Computed values

bare cubic TaN(100), distorted, butylphosphonic acid adsorbed, 1.54 nm² cell; r2SCAN+rVV10 (remark: a structure isn't fully relaxed; the adsorbed molecule has all but reacted; the ideal slab's distortion is peculiar to this cell); shortest distance from the molecule's P to the surface's N 1.68 Å; shortest distance from the molecule's O to the surface's Ta 2.16 Å; adsorption-induced elongation of the molecule's longest-stretched P-O bond 18 %; Bader charge of the adsorbate -0.05 e